Sr₂Ca₆SiGe₃ (#6)
functional: DFT-HSE06
mixing energy relative to SrCa₃Ge₂ and SrCa₃Si₂ in the Pmc21 structure: 0.336 meV/atom

Sr₂Ca₆Si₃Ge (#6)
functional: DFT (LDA)
remark: doubtful: it includes the strain energy of another functional's geometry
mixing energy relative to SrCa₃Ge₂ and SrCa₃Si₂ in the Pmc21 structure: -0.322 meV/atom